DFT results

We ran r²SCAN+rVV10 on an Al atom (bonded to C and 2 Cl, and to 2 O of the surface) of intact adsorbed AlMeCl2 on hydroxylated monoclinic HfO2 (-111) facet with 2.3 terminal OH and 2.3 μ-OH groups per nm² (coverage 0.76 × 10¹⁴ cm⁻²) (remark: a bond of the surface opens) and found that its bond length d(Al-C) is 1.96 angstrom, its minimum bond distance r_min(Al–Cl) is 2.34 angstrom, its longest Al-Cl bond distance is 2.36 angstrom, its shortest adsorbate–surface Al–O distance is 1.83 angstrom, its maximum Al–O bond distance to the substrate is 1.92 angstrom and its z coordinate relative to the highest non-hydrogen atom of the slab without adsorbate is 0.8 angstrom.